- MnSb4O6Cl2 [P2_12_12_1, orthorhombic]: r2SCAN+U total magnetic moment per atom 0.19 μB/atom
- Sc5O7 [C2/m, monoclinic]: DFT (r2SCAN) N(EF) 0.12 per eV per atom
- Eu2DyNbO6 [I4/m, tetragonal]: r2SCAN shifted to the HSE06 gap (remark: 4f levels left out) calculated onset–gap separation (E_onset − E_gap) 0.00 eV, optical absorption edge at 10 μm⁻¹ (direct transitions only) 1.96 eV, direct absorption coefficient at 589 nm 14 per μm, theoretical maximum power conversion efficiency of a 0.5 μm thick solar cell from direct absorption 26.2 %
- BaAg2SnSb2 [P-3m1]: hybrid DFT (HSE06) calculated electronic band gap Eg with SOC included 0.00 eV
- Ca2Au5Zn12 [R-3m, rhombohedral]: DFT (r2SCAN) mean Bader basin volume V_Bader of Ca 14.2 Å³, mean Bader basin volume V_Bader of Au 20.9 Å³, mean Bader basin volume V_Bader of Zn 16.0 Å³
- Pt8CuGa2 [C2/m, monoclinic]: DFT (r2SCAN) absorption cross section per particle volume (C_abs/V) for a small sphere immersed in water, 400 to 700 nm 16 μm²/μm³, absorption cross section per particle volume (C_abs/V) for a small sphere immersed in water, 700 to 1350 nm 3.4 μm²/μm³
- DyTa7O19 [P-6c2, hexagonal]: DFT (r2SCAN) closest Ta–O contact distance 1.91 angstrom, closest Dy–O contact distance 2.38 angstrom
- Ni2IrSn4 [R-3m, rhombohedral]: DFT (r2SCAN) N_5d(EF) of Ir in states/(eV·Ir atom) 0.44, N_3d(EF) of Ni in states/(eV·Ni atom) 0.41, N_5s(EF) of Sn in states/(eV·Sn atom) 0.053, N_5p(EF) of Sn in states/(eV·Sn atom) 0.24
- ZrOs2 [P63/mmc]: DFT (r2SCAN) unscreened plasma frequency 2.99 eV, rms band velocity at the Fermi level 2.66 ×10⁵ m/s, resistivity–mean free path product (ρλ) 16.2 ×10⁻¹⁶ Ω m², plasma frequency along the direction where it is lowest 2.63 eV, largest principal plasma frequency 3.59 eV, best-axis ρλ 11.7 ×10⁻¹⁶ Ω m²
- cesium thallium trichloride [I4/m, tetragonal]: r2SCAN+rVV10 closest Tl–Cl contact distance 2.60 angstrom, closest Cs–Cl contact distance 3.55 angstrom
- K6CdF8 [Fm-3m, cubic]: DFT (r2SCAN) average Bader charge of K 0.88 e, average Bader charge of Cd 1.45 e, average Bader charge of F -0.84 e
- CdZnSi2P4 [I-4, tetragonal]: DFT (r2SCAN) K0 88 GPa